CuLaO2 (space group R-3m)
functional: DFT (PBEsol)
density: 7.398 g cm⁻³
mean NN distance: 2.387 Å
unit cell dimension a: 3.670 Å
c-axis length: 13.54 Å
average Cu-site bond length (6 nearest neighbors): 2.374 Å

Cs2Ge2Br3I3 (space group Pmmm), at 1 GPa
functional: DFT (PBE)
atomic volume: 38 Å³/atom